## Al(CH3CH(CH2)CH3)F2 on the Al-terminated RuAl(100) surface
optB88-vdW//rev-vdW-DF2 results
remark: the same calculation in rev-vdW-DF2 missed its lab check on binding energies
harmonic free energy of adsorption at 10 Pa (200 °C): -1.27 eV
harmonic free energy of adsorption at 10 Pa (300 °C): -0.98 eV
harmonic free energy of adsorption at 10 Pa (400 °C): -0.69 eV

## gaseous Si(OMe)3(StBu), name: (tert-butanethiolato)trimethoxysilane
ωB97M-V//ωB97X-D3(BJ) results
remark: not checked against measurements
vertical ionization energy: 8.82 eV
adiabatic ionization energy: 8.27 eV
adiabatic electron affinity (the anion is in loosely held pieces): 0.33 eV
anion vertical detachment energy (the anion is in loosely held pieces): 3.40 eV